First-principles data

According to r2SCAN+rVV10, averaged at 300 K, PdSeBr$_2$ in P$\bar{1}$ has an average hole effective mass of 1.28 mₑ.